| Crystal | Symmetry | Case | Theory | Remark | Result |
|---|---|---|---|---|---|
| clean TiN (100) facet | - | bis(ethylbenzene)molybdenum adsorbed on a full inhibitor layer of trimethoxy(propyl)silane (bound by Si(nPr)(OMe)3 → SiC5H13O2* + CH3O*; 1.7 per nm²), less one molecule per cell,, 1.78 nm² periodic slab, gas held at 10 Pa | transition-state theory on rev-vdW-DF2//r2SCAN+rVV10 | not checked against measurements; its electronic state is in doubt; with estimated vibrations | log10(θ) at adsorption-desorption equilibrium for the intact molecule, 250 °C, reactions ignored -7.6 |
| TiReSi | P-62m | at the r2SCAN equilibrium geometry | LAK | - | average Fermi velocity 3.96 ×10⁵ m/s |
| amorphous SiO<sub>2</sub> surface with an OH density of 4.1 nm⁻² | - | reaction O-H* + AlCl3 → O-AlCl2* + HCl at a full inhibitor layer of (dimethylamino)trimethylsilane (bound by SiMe3(NMe2) + H* → SiC3H9* + C2H7N; 2.8 per nm²), less one molecule per cell,, 1.45 nm² periodic slab, gas held at 10 Pa | transition-state theory on HSE06-D3(BJ)//r2SCAN+rVV10 | not checked against measurements; one patch of a glass that a learned potential made; the slab has a lower form; with estimated vibrations | common logarithm of the net per-site reaction rate in s⁻¹ at 150 °C, competition from other reactions ignored 4.1; common logarithm of the net per-site reaction rate in s⁻¹ at 250 °C, competition from other reactions ignored 4.3; common logarithm of the net per-site reaction rate in s⁻¹ at 350 °C, competition from other reactions ignored 4.3 |
| loss of one Cl atom from adsorbed SiCl<sub>3</sub> to the surface, forming SiCl<sub>2</sub>* and Cl*, on Si-terminated TaSi<sub>2</sub>(10-12) | - | - | rev-vdW-DF2 | - | chlorine-silicon distance in the activated complex (bond being broken) 2.48 Å; magnitude of the TS imaginary frequency with the slab atoms held fixed 77 cm^-1; net Bader charge of the adsorbate at the transition state -0.67 e; zero-point energy contribution to the forward activation barrier -0.02 eV |
| CHCHCHCCHCHC* dissociation to CCHCHCCHCHC* + H* at the (211) surface of rhodium | - | - | r2SCAN+rVV10//rev-vdW-DF2 | the same calculation in rev-vdW-DF2 missed its lab check; the slab's lower magnetic state isn't used | activation energy from the adsorbed reactant 0.12 eV |
| InGaZnO<sub>4</sub> (amorphous, low density, 4.75 g/cm³) | - | O atom (bonded to 2 In and 1 Zn; 3.98 Å from the defect) at an O vacancy holding one H (charge +1; as H on metal; the missing O was bonded to 2 In, 1 Ga and 1 Zn; nearest metals Ga at 2.0 Å, In at 2.0 Å, In at 2.5 Å, Zn at 2.8 Å and Zn at 3.5 Å) | HSE06 on r2SCAN geometries | such values missed their lab check; a learned potential made the glass | ¹⁷O quadrupolar coupling constant C_Q 5.34 MHz |
| amorphous In-Ga-Zn oxide (In:Ga:Zn = 1:1:2) | - | O atom (bonded to 1 Ga and 3 Zn at 1.86 to 2.02 Å), defect-free, quenched sample 5 | r2SCAN with semicore states | such values missed their lab check; a learned potential made the glass | ¹⁷O quadrupolar coupling constant C_Q 2.98 MHz |
| the aqueous cleavage of the Si-O bond of Si(OH)3-OSi(OH)3 (a cluster model of SiO2) by NH3 | - | 3 further explicit waters, etchant at 1 mol/L, associative path | LC-ωPBE-D3(BJ)/SMD//B3LYP-D4 | this method missed its lab check | G(reactant complex) − G(separated reactants) at 25 °C 11.7 kJ/mol; relative Gibbs energy of TS1 (Si-N formation, 25 °C, separated reactants taken as zero) 46.5 kJ/mol; free energy ΔG of the reaction intermediate referenced to infinitely separated reactants (adduct, 25 °C) 28.8 kJ/mol; G(TS2) − G(separated reactants) for the Si–O bond-breaking step at 25 °C 100.0 kJ/mol; relative Gibbs energy of the post-reaction complex (25 °C, separated reactants as zero) 45.2 kJ/mol |